First-principles data

Calculations on rhombohedral ordered Mg0.5Zn0.5Sn0.5Ge0.5O3 (R3, #146) with rigid-ion Morse (force field) yield a shear modulus (Hill average) of 73.64 GPa, a Young's modulus (Hill average) of 191.7 GPa, an elastic constant C11 of 329.6 GPa, an elastic constant C12 of 129.1 GPa, an elastic constant C13 of 78.79 GPa and an elastic constant C33 of 246.6 GPa.

Calculations on In3Al2PAs4 (R3m) with SevenNet-0 (machine-learned potential) yield a shear modulus (Hill average) of 19.26 GPa, a Young's modulus (Hill average) of 51.32 GPa, an elastic constant C11 of 86.41 GPa, an elastic constant C12 of 41.55 GPa, an elastic constant C13 of 31.59 GPa and an elastic constant C33 of 78.17 GPa.